First-principles data

With B1WC, we obtain for a substitutional Sn impurity at the Si site (SnSi) in Cd2Si2P3As in C2, #5 (12.5% Sn) a theoretical max. energy gap near E_F of 2.013 eV and a theoretical HOMO-LUMO gap of 2.013 eV.
Calculations on a neutral Cd vacancy in MgCdZnO3 in P63mc (48-atom cell) with RS-DDH yield a theoretical max. energy gap near E_F of 1.298 eV, a theoretical HOMO-LUMO gap of 0.521 eV, a net spin magnetisation per cell of 2 μB and a largest on-site spin moment of 0.573 μB.
With HSE06, we obtain for Mg2Nb2O7 in P-1, #2 a theoretical max. energy gap near E_F of 5.124 eV and a theoretical HOMO-LUMO gap of 5.124 eV.
Calculations on a neutral vacancy on the Se sublattice (VSe) (site 2 of 6) in In2Ga2Se3Te in Pm, #6 (32-atom cell) with rVV10 yield a theoretical max. energy gap near E_F of 0.209 eV and a theoretical HOMO-LUMO gap of 0.209 eV.